First-principles data

Within rev-vdW-DF2, Ti(N(CH3)2)Cp adsorbed on N/Ti-terminated TiN(100) is found to have a smallest bond length between Ti of the adsorbate and N of the surface of 1.94 Å, a shortest adsorbate-surface Ti-Ti bond length of 2.87 Å, a smallest bond length between N of the adsorbate and Ti of the surface of 2.25 Å, an intramolecular Ti–N bond length of the adsorbed species of 2.07 Å, an intramolecular C–N bond length of the adsorbed species of 1.47 Å and a maximum Ti-C bond length within the adsorbate of 2.41 Å.